formula; space group; system; method; remark; result
Pt2Si; I4/mmm; self-supporting film (orientation (001), thickness 3.08 nm), thickness 21 atomic layers, two Si-terminated surfaces, T = 300 K, I ∥ [010]; RPBE on rescaled r²SCAN geometries; not checked against measurements; "ballistic conductance per width G/W at -0.2 eV relative to the Fermi level 15.7 G₀/nm; ballistic conductance per width G/W at -0.1 eV relative to the Fermi level 14.9 G₀/nm; ballistic conductance per width G/W at +0.1 eV relative to the Fermi level 14.5 G₀/nm; ballistic conductance per width G/W at +0.2 eV relative to the Fermi level 14.4 G₀/nm"
amorphous Ga-Zn oxide (Ga:Zn = 5:1); -; Ga atom (bonded to 4 O at 1.82 to 1.96 Å), defect-free, quenched sample 6; LAK on r²SCAN geometries; "such values missed their lab check; a learned potential made the glass"; gallium-71 quadrupolar coupling C_Q -33.0 MHz
clean Cu(100); -; "surface Cu atom (bonded to 8 Cu, and to N and Si of the adsorbate; level with the adsorbate-free surface's top heavy atom) beside reacted trisilylamine (split into H8NSi3 (on Cu) and H (on Cu)), areal coverage of 0.99 per square nanometer"; r²SCAN on r²SCAN+rVV10 geometries; other products may be lower; "ground-state q_Bader(Cu) 0.08 e; net Bader charge of the core-ionized copper atom, core-hole charge included 0.59 e"
the reaction CHC(O)CC(O)O* + O* → CC(O)CC(O)O* + OH* on Ir(100); -; -; r²SCAN+rVV10//rev-vdW-DF2; "the same calculation in rev-vdW-DF2 missed its lab check; a lower minimum lies just before the saddle"; barrier height from the separately adsorbed reactants 0.74 eV
the aqueous cleavage of the Si-N bond of SiF3-NHSiH3 (a cluster model of silicon nitride) by OH⁻; -; 4 further explicit waters, etchant at 1 mol/L, an alternative to the lowest path found, associative path; PBE0-D3(BJ)/SMD//B3LYP-D4; "this method missed its lab check; ωB97M-V's Si-N barriers are far below those from measured etch rates"; ΔG‡ at 25 °C (maximum rise in G from the reactants or any prior minimum) 50.1 kJ mol⁻¹
gallium zinc oxide (amorphous, 2 Ga per 1 Zn); -; "O atom (bonded to 1 Ga and 2 Zn; 3.32 Å from the defect) at interstitial H (charge +1; as a hydroxyl; nearest metals Zn at 2.4 Å, Ga at 2.4 Å, Ga at 2.6 Å, Zn at 2.6 Å and Ga at 2.8 Å)"; r2SCAN meta-GGA; "not checked against measurements; a learned potential made the glass; includes a lasting rearrangement of the glass; without the cell's charged background, about 0.2 eV higher per unit of positive charge; with the core hole its sign may differ"; "O 1s BE shift (initial state only) vs. mean O BE of the defect-free film -0.47 eV; change in the atom's initial-state O 1s binding energy on introducing the defect -0.04 eV"
intermediate of H3PO4-mediated Si-N bond scission in Si(NH2)3-NH2 (silicon nitride cluster model) in aqueous solution; -; "6 further explicit waters, etchant at 1 mol/L, associative path; at this point: adduct"; B3LYP-D4/C-PCM; -; "silicon–nitrogen separation along the bond to the leaving group 1.932 Å; internuclear separation R(Si–O) of the new bond 1.676 Å; angle between the newly bound group and the leaving group at the reaction center 88 °"
3C-GaP; -; Pd_Ga, most favourable atomic arrangement for each defect charge; HSE06 hybrid DFT; "the spin is unsure; not checked against measurements"; "Fermi level above EV at which the stable charge state changes between 0 and -1, for a hydrostatic volume change of -1.5% 0.813 eV; Fermi level above EV at which the stable charge state changes between 0 and -1, for a hydrostatic volume change of +1.5% 0.822 eV; ε(0/-1) − E_VBM at -2% (001) biaxial strain, lowest-energy orientation 0.625 eV; ε(0/-1) − E_VBM at +2% (001) biaxial strain, lowest-energy orientation 0.611 eV; ε(0/-1) − E_VBM for the lowest-energy orientation under [110] uniaxial stress at -1% strain 0.734 eV; ε(0/-1) − E_VBM for the lowest-energy orientation under [110] uniaxial stress at +1% strain 0.726 eV"
wurtzite InN; -; Y_In, neutral charge state; HSE06 hybrid DFT; -; "distance between Y and its 3 nearest N neighbours 2.22 Å; Y–N stretching force constant for the 3 nearest N neighbors 7.9 eV/Å²; Y–N distance (4th nearest N atom) 2.24 Å; Y–N stretching force constant for the 4th nearest N atom 7.0 eV/Å²"
monoclinic HfO2; P21/c; Cu_i–Sc_Hf center, charge -1, spin 1/2, about C1 symmetry, nucleus: Hf with 7 O at 2.09 to 2.30 Å and 1 Cu at 2.58 Å, 2.58 Å from the atom with the most spin; PBEsol on HSE06 geometries; "hardly checked against measurements for such a metal; this charge is never the stable one; the orbital term is left out, and may be large; the isotropic part lacks core polarization"; "A_iso(¹⁷⁷Hf) 25.6 MHz; dipolar ¹⁷⁷Hf hyperfine coupling constant T (A∥ = a_iso + 2T) 7.93 MHz"
indium gallium oxide (amorphous, 1 In per 1 Ga); -; "O atom (bonded to 1 In and 2 Ga; 2.77 Å from the defect) at an O vacancy holding one H (charge -1; as H on metal; the missing O was bonded to 2 In and 2 Ga; nearest metals Ga at 2.3 Å, In at 2.3 Å, Ga at 2.5 Å, In at 2.7 Å and Ga at 2.8 Å)"; HSE06 on r²SCAN geometries; "such values missed their lab check; a learned potential made the glass; it may ionize in a larger cell; metals trap two of the electrons, and in HSE06 such forms are almost never as stable as charge +1"; NQCC C_Q for ¹⁷O 5.24 MHz
monoclinic Ga2O3; -; Ni_Ga, direction-averaged, octahedral Ga position, defect charge +1, N_defect = 1 x 10^20 cm^-3, carrier scattering of phonons omitted; HSE06 (partly with r²SCAN force constants) + T-matrix and Boltzmann transport; "the same calculation in r2SCAN missed its lab check on dopants that give free carriers; the defect's scattering is probably a little low; the change in the bonds probably reaches beyond the atoms calculated; probably a little high, from the phonon mesh"; "lattice thermal conductivity reduction at room temperature 5.7 %; added lattice thermal resistivity Δ(1/κL) at room temperature 3.7 m K/kW"
H adsorbed on clean Au(100), coverage 23.8 nm⁻²; -; simulation cell with a 1.34 nm² cross-section parallel to the surface; r²SCAN+rVV10; "a rebuilt layer, which a real surface needn't reach; this method missed its lab check on level shifts"; "Φ 5.01 eV; Δφ vs. the unmodified surface -0.11 eV"
the gas-phase abstraction WF6 + GeH3 → WF5 + GeH3F; -; -; r²SCAN-D4//ωB97X-D3(BJ); "the same calculation in ωB97M-V missed its lab check on transition metals' reaction enthalpies; strong spin-orbit coupling is left out"; ΔrH(298 K) 14.5 kJ mol⁻¹
aqueous Ge-Se scission with H3PO4 as the etching species (GeH2(OH)-SeGeH3 cluster for GeSe); -; 1 M etchant, +3 explicit H2O, direct reaction, no adduct formed; PBE0-D3(BJ)/SMD//B3LYP-D4; "this method missed its lab check; the change with temperature is unreliable; rough, as its top isn't a saddle"; "per-bond log10 TST rate (rate in s⁻¹) for 1 M etchant at T = 80 °C -0.3; per-bond log10 TST rate (rate in s⁻¹) for 1 M etchant at T = 160 °C 0.2"
the gas-phase dissociation V(vinyl)4 → V(vinyl)3 + C2H3; -; -; B2GP-PLYP-D3(BJ)//ωB97X-D3(BJ); not checked against measurements; BDE at 0 K 2.47 eV
bilayer of a-SiO2 on top of a-InGaZnO4; -; "O atom (bonded to 2 Si at 1.62 Å with an angle of 123°; 4.8 Å from the defect's centre; 5.7 Å into the amorphous SiO2 from the interface) at an O vacancy (charge 0; 3.2 Å into the amorphous SiO2 from the interface) in a stack"; PBEsol ΔSCF on HSE06 geometries; "atoms' shifts narrowly missed their lab check; one small model of the interface"; "XPS binding-energy shift of O 1s from the same atom's defect-free value -0.02 eV; ΔEB^initial(O 1s) vs. the same atom without the defect -0.03 eV; final-state (screening) contribution to the O 1s binding energy shift relative to the same atom in the defect-free structure 0.01 eV"
bare Co(0001); -; "C atom (bonded to H and 2 C, and to Co of the surface; one of 2 alike) of intact adsorbed RuCp2, coverage 1.19 per nm²"; RPBE ΔSCF on r²SCAN+rVV10 geometries; "not checked against measurements; partly dissociated, with a bond stretched by over 18%; at best metastable, as a reacted form is lower"; C 1s core-level shift relative to C bonded to H, 2 C and Ru in gas-phase RuCp2 (adsorbate-free surface's work function added) -1.37 eV
α-quartz SiO2(0001) hydroxylated with 9.7 geminal silanols per nm²; -; one impact of a neutral 50 eV Ar atom, incident along the normal, aimed at a point 0.1 Å from the highest Si atom, on a line that passes 1.36 Å from O at the top and 1.42 Å from O 0.2 Å below the top, slab at 0 K, depths below the host's highest atom, negative above it; r²SCAN molecular dynamics; "the total energy wasn't well conserved; one trajectory, not a mean"; "potential energy change at 190.4 fs 22.64 eV; potential energy change at 392.1 fs 16.52 eV"
corundum (Al2O3); -; Zn_Al–C_Al center, charge +1, C1 symmetry, local vibrational mode: the 2nd highest of 3; r2SCAN meta-GGA; its lab check passed, but had no case like this; "harmonic vibrational wavenumber 1371 1/cm; harmonic wavenumber ν̃ with the defect's carbon-12 atom replaced by carbon-13 1330 1/cm"
Nb; Im-3m; Cr on Nb's site at the 1/2⟨111⟩ screw dislocation, Burgers vector 1/2⟨111⟩, line along ⟨111⟩, one defect per 8.5 Å of line; RPBE on PBEsol geometries; "the same calculation in r2SCAN missed its lab check in other metals; only the best place tried, as it's hardly bound or is repelled"; binding energy to the dislocation (positive = attractive) 0.03 eV
zinc blende GaN with As on 4.17% of the anion sites; -; stress-free, Ga48N46As2 cell; r²SCAN+rVV10; not checked against measurements; energy relative to the wurtzite-type (B4) structure 14.2 meV per formula unit
a Si vacancy near the interface of SiO2 on relaxed Si0.25Ge0.75(001); -; 8.0 Å into the Si0.25Ge0.75 from interface 1, at a site bonded to 3 Ge + 1 Si; HSE06 hybrid DFT; "one site in one model; includes a wider rearrangement of the stack; not converged with the cell's size; this method missed its lab check"; "Hubbard U of the defect level, U_eff, with q = -1 as the middle charge state 0.19 eV; Hubbard U of the defect level, U_eff, with q = -2 as the middle charge state 0.48 eV; Hubbard U of the defect level, U_eff, with q = -3 as the middle charge state 0.30 eV"
sphalerite-type CdTe; -; v_Cd–Cl_Te center, most favourable atomic arrangement for each defect charge; DD-r²SCAN; not checked against measurements; "(+/−) level relative to the valence band maximum 0.33 eV; dε(+1/-1)/dP, referenced to the VBM -73 meV/GPa; pressure coefficient of EC − ε(+1/-1) 157 meV/GPa"
hexagonal La2O3; P-3m1; F on O's site next to a vacancy of O, charge -1, spin 1, on the O site with 6 La at a mean 2.73 Å and the O site with 4 La at a mean 2.39 Å, about Cs symmetry, nucleus: La with 7 O at 2.36 to 2.78 Å, 5.37 Å from the atom with the most spin, mean of 2 alike; DD-PBE0 on HSE06 geometries; "hardly checked against measurements for such a metal; the orbital term is left out, and may be large; the isotropic part lacks core polarization"; "¹³⁹La isotropic hyperfine coupling constant -7.42 MHz; ¹³⁹La dipolar hyperfine term A_dip (A∥ = A_iso + 2A_dip) 0.67 MHz"
glassy InGaZnO4; -; reaction Zn-O + H2S → Zn-SH + H-O of one molecule with one Zn-O bond, at one 2.06 Å bond picked as typical, with the attacked Zn bonded to 5 O, and the leaving O to 1 Ga, 1 Zn and 2 In at angles of 95°, 104° and 125° to the bond; PBE0-D3(BJ) on r²SCAN+rVV10 geometries; a learned potential made the glass; theoretical Γ-point band gap of the cell before the molecule is introduced 3.24 eV
ferroelectric orthorhombic (Pca2_1) Hf0.5Zr0.5O2(111) sandwiched between short-circuited Ir(111) electrodes; -; 6 cation planes thick, ordered alloy, fcc Ir strained to fit the film, abrupt single-domain model, polarization counted from cubic fluorite, with 1/2 O removed and 1/2 F added for each outermost cation at its top interface, polarized away from the top interface; r²SCAN+rVV10; the same calculation in HSE06 missed its lab check; "conduction-band offset from the electrode Fermi level (P away from the interface) 1.82 eV; electron injection barrier at the electrode to which the polarization points 2.25 eV; p-type SBH (polarization away from the interface) 2.75 eV; hole Schottky barrier height with polarization pointing toward the interface 2.32 eV"
tetragonal (P42/nmc) ZrO2 with N on 1.56% and Cl on 1.56% of the anion sites; -; variable-cell relaxation to zero stress, Zr32O62NCl supercell; r²SCAN+rVV10; the tetragonal cell is distorted, and is tetragonal only on average; "mean Z* of Zr 5.40 e; mean Z* of O -2.71 e; mean Z* of N -3.36 e; mean Z* of Cl -1.26 e"
CH3C(CH2)CH2 on the mixed hafnium/nitrogen-terminated HfN (100) surface; -; -; optB88-vdW//rev-vdW-DF2; the same calculation in rev-vdW-DF2 missed its lab check; ΔE_form (ref. CH4(g) and H2(g)) 1.88 eV
MgF2 (110); -; ligand transfer F* + SiCl4 → Cl* + SiFCl3, which hands Cl to a top Mg atom (originally bonded to 5 F), simulation cell with a 1.58 nm² cross-section parallel to the surface; HSE06-D3(BJ)//r²SCAN+rVV10; not checked against measurements; energy of the lowest-energy bound state located relative to the separated reactants -1.18 eV
the gas-phase oxidative addition Mo(CH2CHCHCH2)2 + HCl → MoH(CH2CHCHCH2)2Cl; -; -; ωB97X-D3(BJ); a species has a lower, rearranged form; "Cl···H separation in the product after cleavage of this bond 3.05 Å; residual Cl···H Mayer bond order in the product after cleavage of that bond 0.00; length of the newly formed Mo–Cl bond in the product 2.38 Å; Mo–Cl Mayer bond order in the product (new bond) 0.94; length of the newly formed Mo–H bond in the product 1.66 Å; Mo–H Mayer bond order in the product (new bond) 0.87"
bilayer of α-In2Se3-type Al2Te3 (fourfold side down) in AbBcA AbBcA stacking; -; site order: bottom to top, uppercase = anion; DFT-LDA; "not checked against measurements; rough, as the gap is nearly or fully closed"; "E − E(AbBcA BcCaB) 87.56 meV per unit cell; vertical separation between the closest atomic planes of neighboring layers 4.150 Å; electrostatic potential jump from the vacuum below to the vacuum above -2055.3 mV"